First-principles data

According to r2SCAN+rVV10, cubic double perovskite Rb2NaBiF6 has a density of 4.85 g/cm³, an energy above competing phases of 21 meV/atom and a cohesive energy of 3.92 eV/atom.
According to r2SCAN+rVV10, MnTe (F-43m) has a density of 4.91 g/cm³ and a cohesive energy of 3.52 eV/atom. Measurements on MnTe (P63/mmc) find a cohesive energy of 585 kJ/mol (heats of formation). Measurements on MnTe (hexagonal, P63/mmc) find a density of 6 g/cm³ (298 K).